Simulation summary

[r2SCAN] (001)-oriented PdNi surface (C2/m, monoclinic), film thickness 17.3 Å: density of states within about 0.2 eV of the Fermi energy = 0.969 states/eV per atom, spin polarisation of the electronic states near the Fermi level = -73.20 %, highest spin magnetic moment among all atomic sites = 1.019 μB
[PBE] NiSnAs2 (R3m), (11-20) surface, 8.0 Å film: average nearest-neighbor distance ⟨dNN⟩ = 2.455 Å, vertical distance between the film's topmost and bottommost nuclei = 5.845 Å, separation of the closest pair of atoms = 2.305 Å
[HSE06] Al4AsP3 (P-43m, cubic) (remark: doubtful: it includes the strain energy of another functional's geometry): mixing enthalpy with respect to F-43m AlP and F-43m AlAs = 5.422 meV per atom
[revPBE] (10-10)-oriented Ta2VC3 surface (P-3m1, trigonal), film thickness 8.1 Å: density of states within about 0.2 eV of the Fermi energy = 0.402 states/eV per atom
[PBE] Si2GeN4 (P1, triclinic): harmonic mean of the directional hole effective masses = 1.477 m_e
[PBEsol] (0001)-oriented Ag surface (R-3m, rhombohedral), film thickness 7.1 Å (remark: doubtful): work function = 4.64 eV; vs experiment: Ag (Fm-3m): work function 4.74 eV
[PBE] B2NAs (P-4m2, tetragonal), S_As, 1 out of 8: substitution energy E_sub = -0.10 eV
[PBE] (11-20)-oriented MgZnPI surface (P3m1, trigonal), film thickness 4.3 Å (remark: doubtful: it includes the strain energy of another functional's geometry): γ_surf = 0.25 J m-2
[EAM (force field)] (11-20)-oriented Ni2Cu5 surface (R-3m, rhombohedral), film thickness 3.8 Å: γ_surf = 2.57 J m-2
[PET-OMat-S (machine-learned potential)] Hf3MoN4 (Pmn21, orthorhombic): arithmetic mean of the Voigt and Reuss shear moduli = 169.6 GPa, isotropic Young's modulus in the Voigt–Reuss–Hill (VRH) scheme = 420.1 GPa, frequency of the highest optical mode at Γ in the computed cell = 584.1 1/cm, ν_VRH = 0.238, polycrystalline P-wave velocity = 6.282 km/s, S-wave velocity of the polycrystalline material = 3.681 km/s
[rev-vdW-DF2] body-centered cubic Rb, Sr_Rb, 1 out of 32: density of states within about 0.4 eV of the Fermi energy = 0.918 states/eV per atom
[rSCAN] TaGe2, (0001)-oriented film, around 9 Å in thickness: work function = 4.45 eV
[PBEsol] LaCu2 (P6/mmm, hexagonal): density of states within about 0.2 eV of the Fermi energy = 0.602 states/eV per atom, mean magnitude of the group velocity on the Fermi surface = 5.418 10⁵ m/s
[PBE] AuGa8Sb (C2), neutral Ga vacancy (3-fold site), 30-atom cell: density of states within about 0.4 eV of the Fermi energy = 0.406 states/eV per atom
[r2SCAN+rVV10] Al3InGa2N6 (P1), Mn substituting for Al (site 2 of 3), 1 in 9 (remark: doubtful): computed largest spacing between adjacent energy levels near the Fermi level = 0.908 eV
[rev-vdW-DF2] (001)-oriented delta′-Ti2N surface, film thickness 11.0 Å (remark: doubtful: it includes the strain energy of another functional's geometry): γ_surf = 2.16 J m-2
[PBE+D3(BJ)] ScVTe10 (Amm2, orthorhombic): average volume per atom = 30.7 Å3/atom
[vdW-DF-cx] (010)-oriented TlGaAlP3 surface (Imm2, orthorhombic), film thickness 4.0 Å (remark: doubtful: it includes the strain energy of another functional's geometry): γ_surf = 0.71 J m-2
[PW91] MnSe, (001) film, about 8 Å thick, with Zn for the outermost Mn: net magnetic moment μ = 0.74 μB/atom
[MACE-MPA-0 (machine-learned potential)] Ti4Pt4SnPb3 (P-43m): incompressibility = 118 GPa
[LDA] WSeTe (R3m, rhombohedral), two-dimensional structure, layer count 3: computed bandgap energy = 0.23 eV
[PBE] (100)-oriented Li3In surface (I4/mmm, tetragonal), film thickness 6.3 Å: density of states within about 0.2 eV of the Fermi energy = 0.475 states/eV per atom
[PBE] GaSb (I-4m2, tetragonal), with +3% equibiaxial strain applied parallel to (001): computed energy separation between the highest filled and lowest empty states = 0.073 eV
[PBEsol] Li3SbO4 (I4/mmm): cell parameter a = 4.140 Å, c = 8.575 Å, volumetric mass density = 4.669 g/cc, average nearest-neighbor distance ⟨dNN⟩ = 2.011 Å, separation of the closest pair of atoms = 1.904 Å
[PBEsol] Sn2GeSi (Cm), (010) surface, 8.2 Å film: average nearest-neighbor distance ⟨dNN⟩ = 2.606 Å, vertical distance between the film's topmost and bottommost nuclei = 5.656 Å, separation of the closest pair of atoms = 2.452 Å
[PBEsol] TaMoS2Se2 (P-6m2, hexagonal), Fe_Ta, 1 out of 4: density of states within about 0.4 eV of the Fermi energy = 0.253 states/eV per atom
[MACE-MPA-0 (machine-learned potential)] Ru3Pt (Imm2), (100) surface, 6.8 Å film: γ_surf = 2.76 J m-2
[PBEsol] (001)-oriented MnP-type NiSi surface, film thickness 5.5 Å: average nearest-neighbor distance ⟨dNN⟩ = 2.228 Å, vertical distance between the film's topmost and bottommost nuclei = 4.005 Å, separation of the closest pair of atoms = 2.208 Å
[rev-vdW-DF2] GeSb2STe3 (R3m), sheet, 1 layer: harmonic mean of the directional hole effective masses = 0.206 m_e
[HSE06@PBE] Al2Ga2P2AsSb (Cm), (010) surface, 6.0 Å film (remark: doubtful: the step to a band edge, which was taken from another method's bands, may not hold here): E_vac − E_CBM = 4.80 eV
[r2SCAN] HfB2 (P-3m1, trigonal), La_Hf, 1 out of 18: substitution energy E_sub = 4.68 eV
[RPBE] (110)-oriented MnSb4 surface (C2/m, monoclinic), film thickness 3.9 Å: net magnetic moment μ = 0.82 μB/atom